Within r2SCAN, a (011)-oriented monoclinic NiPtGeSi surface (No. 11) (slab: large) is found to have a r2SCAN Ead(H2O) of -0.63 eV, a r2SCAN Ead(NH3) of -1.20 eV and an E_ads(H2O) − E_ads(NH3) (r2SCAN) of 0.57 eV. Gd4Ti3O12 (P21/c) was studied in HSE06, where its theoretical Eg equals 4.19 eV. monoclinic NiTi2Te4 (No. 13) was studied in r2SCAN, where its average volume per atom equals 23.4 Å3/atom. orthorhombic LaDyAl2O6 (No. 31) was studied in r2SCAN, where its formation enthalpy equals -3.62 eV per atom. Within r²SCAN+rVV10, tetragonal Ba3In2O5Cl2 (No. 139) is found to have a formation enthalpy of -2.60 eV per atom. orthorhombic YNiO3 perovskite was studied in r2SCAN, where its formation enthalpy equals -2.52 eV per atom. monoclinic Mg16ReSb7N24 (No. 6) was studied in r²SCANh, where its average volume per atom equals 13.3 Å3/atom. Within r2SCAN, orthorhombic TaNbB2 (No. 38) is found to have a magnetic moment per atom of 0.00 μ_B/atom.